Simulation summary

the reaction WCl6* → WCl5* + Cl* on Si-terminated tetragonal WSi2(112) precovered with 6.4 Cl per nm², 1.24 nm² cell | rev-vdW-DF2 (remark: the layer has a lower arrangement that the search missed; the barrier may be too high, as the path starts above the reactants' lowest state; the surface itself rearranges; the layer rearranges into a higher form than its reference, and a lower one may exist; may include a further rebuilding of the surface) | r(W···Cl) of the scissile bond in the transition structure: 3.05 angstrom | magnitude of the imaginary frequency at the transition state in the rigid-slab approximation: 23 cm^-1 | net QTAIM charge on the adsorbate in the transition state: -0.99 e | ZPE(TS) − ZPE(reactant state): -0.01 eV